Task: estimate the HSE06 on r²SCAN geometries result for Si3Ge (P-4m2) with In on 6.25% of the Ge sites (7.5×10²⁰ cm⁻³) (ordered alloy, periodic array of neutral dopants, at the undoped r2SCAN lattice, no spin-orbit coupling) (remark: not checked against measurements).
Answer: folding-corrected band slope dE/dk at the Fermi surface relative to the undoped band's 0.99, band-unfolding weight on the Fermi surface 78 %, contribution of indium orbitals to the band on the Fermi surface (FS) 8.0 % and projected weight of the undoped band on the atom to be replaced, at the Fermi surface 2.1 %

Task: estimate the HSE06 on r²SCAN geometries result for hexagonal GaN (P63mc) in which Sn substitutes for 2.08% of the Ga (dopant concentration 9.2×10²⁰ cm⁻³) (periodic array of neutral dopants, at the undoped r2SCAN lattice, no spin-orbit coupling) (remark: not checked against measurements).
Answer: folding-corrected band slope dE/dk at the Fermi surface relative to the undoped band's 0.97, band-unfolding weight on the Fermi surface 81 %, contribution of tin orbitals to the band on the Fermi surface (FS) 7.3 % and projected weight of the undoped band on the atom to be replaced, at the Fermi surface 0.7 %

Task: estimate the r²SCAN on r²SCAN+rVV10 geometries result for hexagonal 2H-MoTe2 (P63/mmc) with Mo sites 3.12% occupied by Ta (4.1×10²⁰ dopants/cm³) (bulk layered crystal, periodic array of neutral dopants, at the undoped r2SCAN+rVV10 lattice, no spin-orbit coupling) (remark: not checked against measurements).
Answer: folding-corrected band slope dE/dk at the Fermi surface relative to the undoped band's 0.98, band-unfolding weight on the Fermi surface 73 %, contribution of tantalum orbitals to the band on the Fermi surface (FS) 4.8 % and projected weight of the undoped band on the atom to be replaced, at the Fermi surface 2.4 %

Task: estimate the DFT (r2SCAN) result for Si-site-doped SiGe (F-43m) with 3.7×10²⁰ N atoms per cm³ (1.56% of that sublattice) (ordered alloy, periodic array of neutral dopants, at the undoped r2SCAN lattice, no spin-orbit coupling) (remark: not checked against measurements).
Answer: conduction band velocity normalized to the undoped band's at the level one electron per dopant would reach (corrected for the dopant array's band folding) 0.95, unfolded conduction-band spectral weight at the Fermi level expected for one electron per dopant 92 %, N character of the CB (at EF for 1 e⁻ per dopant) 1.3 % and conduction-band character from the original atom on the dopant site before substitution, at the one-electron-per-dopant Fermi level 0.7 %

Task: estimate the DFT (r2SCAN) result for Ge (Fd-3m) with Si on 3.12% of the Ge sites (1.4×10²¹ cm⁻³) (periodic array of neutral dopants, at the undoped r2SCAN lattice, no spin-orbit coupling, conduction band edge taken at L) (remark: not checked against measurements).
Answer: conduction band velocity normalized to the undoped band's at the level one electron per dopant would reach (corrected for the dopant array's band folding) 0.99, unfolded conduction-band spectral weight at the Fermi level expected for one electron per dopant 99 %, Si character of the CB (at EF for 1 e⁻ per dopant) 2.5 % and conduction-band character from the original atom on the dopant site before substitution, at the one-electron-per-dopant Fermi level 3.1 %

Q: What does DFT (r2SCAN) give for Ga-site-doped GaN (P63mc, [Be]/([Be]+[Ga]) = 6.25%, N_Be = 2.7×10²¹ cm⁻³) (periodic array of neutral dopants, at the undoped r2SCAN lattice, no spin-orbit coupling) (remark: not checked against measurements)?
A: The folding-corrected band slope dE/dk at the Fermi surface relative to the undoped band's is 0.95, the band-unfolding weight on the Fermi surface is 77 %, the contribution of beryllium orbitals to the band on the Fermi surface (FS) is 1.4 % and the projected weight of the undoped band on the atom to be replaced, at the Fermi surface is 1.5 %.

Task: estimate the LAK on r²SCAN geometries result for P63mc 4H-SiC with 2.08% Ge occupancy of the Si sublattice (1.0×10²¹ cm⁻³) (periodic array of neutral dopants, site beside 4 C (hexagonal), at the undoped r2SCAN lattice, site symmetry 3m, no spin-orbit coupling) (remark: not checked against measurements; another form is close in energy, and other methods may prefer it).
Answer: conduction band velocity normalized to the undoped band's at the level one electron per dopant would reach (corrected for the dopant array's band folding) 1, unfolded conduction-band spectral weight at the Fermi level expected for one electron per dopant 99 %, Ge character of the CB (at EF for 1 e⁻ per dopant) 1.0 % and conduction-band character from the original atom on the dopant site before substitution, at the one-electron-per-dopant Fermi level 1.6 %

Q: What does HSE06 on r²SCAN geometries give for As-site-doped GaAs (F-43m) with 8.1×10²⁰ Ge atoms per cm³ (3.7% of that sublattice) (periodic array of neutral dopants, at the undoped r2SCAN lattice, no spin-orbit coupling) (remark: not checked against measurements)?
A: The folding-corrected band slope dE/dk at the Fermi surface relative to the undoped band's is 1.02, the band-unfolding weight on the Fermi surface is 86 %, the contribution of germanium orbitals to the band on the Fermi surface (FS) is 9.3 % and the projected weight of the undoped band on the atom to be replaced, at the Fermi surface is 2.7 %.

Task: estimate the HSE06 on r²SCAN geometries result for 4H-SiC (P63mc) doped with 7.6×10²⁰ cm⁻³ Al (1.56% of the Si sublattice) (periodic array of neutral dopants, site beside 4 C (hexagonal), at the undoped r2SCAN lattice, site symmetry 3m, no spin-orbit coupling) (remark: not checked against measurements; another form is close in energy, and other methods may prefer it).
Answer: folding-corrected band slope dE/dk at the Fermi surface relative to the undoped band's 0.98, band-unfolding weight on the Fermi surface 83 %, contribution of aluminum orbitals to the band on the Fermi surface (FS) 2.1 % and projected weight of the undoped band on the atom to be replaced, at the Fermi surface 0.4 %

Task: estimate the DFT (r2SCAN) result for 1.85 at.% As-substituted Ge (Fd-3m, impurity density 8.1×10²⁰ cm⁻³) (periodic array of neutral dopants, at the undoped r2SCAN lattice, no spin-orbit coupling, conduction band edge taken at L) (remark: not checked against measurements).
Answer: folding-corrected band slope dE/dk at the Fermi surface relative to the undoped band's 0.98, band-unfolding weight on the Fermi surface 90 %, contribution of arsenic orbitals to the band on the Fermi surface (FS) 6.5 % and projected weight of the undoped band on the atom to be replaced, at the Fermi surface 1.9 %

Q: What does HSE06 on r²SCAN geometries give for In2O3 (space group Ia-3) with 6.25% of the In atoms replaced by Lu (1.9×10²¹ cm⁻³) (periodic array of neutral dopants, site beside 6 O, at the undoped r2SCAN lattice, site symmetry 2, no spin-orbit coupling) (remark: not checked against measurements; another form is close in energy, and other methods may prefer it)?
A: The conduction band velocity normalized to the undoped band's at the level one electron per dopant would reach (corrected for the dopant array's band folding) is 0.99, the unfolded conduction-band spectral weight at the Fermi level expected for one electron per dopant is 97 %, the Lu character of the CB (at EF for 1 e⁻ per dopant) is 1.4 % and the conduction-band character from the original atom on the dopant site before substitution, at the one-electron-per-dopant Fermi level is 3.2 %.

Task: estimate the LAK on r²SCAN geometries result for As-doped 3C-SiC (F-43m, 7.6×10²⁰ cm⁻³, 1.56% of C sites substituted) (periodic array of neutral dopants, at the undoped r2SCAN lattice, no spin-orbit coupling) (remark: not checked against measurements).
Answer: folding-corrected band slope dE/dk at the Fermi surface relative to the undoped band's 1.01, band-unfolding weight on the Fermi surface 88 %, contribution of arsenic orbitals to the band on the Fermi surface (FS) 2.0 % and projected weight of the undoped band on the atom to be replaced, at the Fermi surface 0.4 %